Compound & System & Method & Remark & Lower end of the estimated range of log10 of the TiN(100) versus Si$_3$N$_4$ uptake-rate ratio at 150 °C & Lower end of the estimated range of log10 of the TiN(100) versus Si$_3$N$_4$ uptake-rate ratio at 250 °C & Lower end of the estimated range of log10 of the TiN(100) versus Si$_3$N$_4$ uptake-rate ratio at 350 °C & Upper estimate of the log10 relative uptake rate, TiN (100) versus Si$_3$N$_4$, at 150 °C & Upper estimate of the log10 relative uptake rate, TiN (100) versus Si$_3$N$_4$, at 250 °C & Upper estimate of the log10 relative uptake rate, TiN (100) versus Si$_3$N$_4$, at 350 °C \\
\hline
clean TiN(100) slab versus an a-Si$_3$N$_4$ slab with mixed termination (4.3 NH$_2$ + 4.3 NH per nm²) & initial uptake of (1-ethyl-1,4-cyclohexadiene)(ethylbenzene)ruthenium after the inhibitor pyridine (100 Pa; a layer with a one-molecule gap in each cell wherever it stays), at 10 Pa precursor & transition-state theory on optB88-vdW//r²SCAN+rVV10 (no better than guessing on published processes) & r2SCAN+rVV10 missed its lab check on sticking probabilities; first steps on ideal surfaces, not a film's selectivity; one patch of a glass that a learned potential made; the limits are for a further step that takes 1 s or no time; the slab has a lower form; this approach missed its lab check on selectivity; uptake on Si3N4 is rough; uptake on TiN(100) may be too low & -36.7 & -29.4 & -24.5 & -30.1 & -25.6 & -22.4 \\